Computed values

1. rhombohedral Ir2CoPt intermetallic in R3m, no. 160, (11-20) facet, 8.1-Å-thick slab: HISS (remark: doubtful) work function Φ 4.62 eV
2. trigonal PdAu3In3Sn3 intermetallic in P3m1, no. 156, (11-20) facet, 6.7-Å-thick slab: hybrid DFT (HSE06) work function Φ 4.29 eV
3. rock-salt CrN (001) surface in Fm-3m, no. 225, 4.1-Å-thick slab: DFT (r2SCAN) (remark: not the ground state; doubtful) work function Φ 3.63 eV
4. orthorhombic LaRhSn2 intermetallic in Cmcm, no. 63, (100) facet, 6.8-Å-thick slab: hybrid DFT (HSE06) work function Φ 3.66 eV
5. tetragonal SrMgAu5 intermetallic in I-4m2, no. 119, (100) facet, 10.7-Å-thick slab: rev-vdW-DF2 work function Φ 4.69 eV
6. PbTe2 in Pa-3, (001) surface, 3.8 Å film: HSEsol (remark: doubtful) work function Φ 4.24 eV
7. tetragonal MgMnSi (magnesium manganese silicide) in P4/nmm, no. 129, (100) facet, 9.5-Å-thick slab: DFT (LDA) work function Φ 4.48 eV
8. Sn3TeSe8, point defect I_{Se} (next to 3 Sn) in a sheet, sublattice concentration 1/24: DFT (LDA) work function Φ 5.17 eV
9. Rh4Ni in Immm, (001) surface, 13.2 Å film: DFT-PBEsol work function Φ 4.91 eV
10. FeIr4Zn intermetallic, (110)-oriented film, about 8 Å thick, with osmium in place of the outermost iron: DFT-PBEsol work function Φ 5.42 eV
11. tetragonal Sc4ZrZn intermetallic in P4/mmm, no. 123, (110) facet, 9.1-Å-thick slab: HISS work function Φ 3.05 eV
12. monoclinic HfVS2Se2 in C2/m, no. 12, nanosheet, 1 ML: r2SCAN+SOC work function Φ 6.03 eV